Computed values

Compound	Symmetry	Theory	Electron Fröhlich coupling constant	Electron polaron binding energy [meV]	Electron effective mass including polaronic renormalisation [mₑ]	Average longitudinal optical (LO) phonon energy [meV]
cotunnite-type CaH2	Pnma	r2SCAN	1.56	203	1.2	127